formula, symmetry, method, E_f [eV/atom]
Sr-Pd-Cu-Al compound SrPdCuAl, R3m, r²SCAN, -0.53
K₂PbCuF₈ (potassium lead copper fluoride), P1̄, r²SCAN, -2.37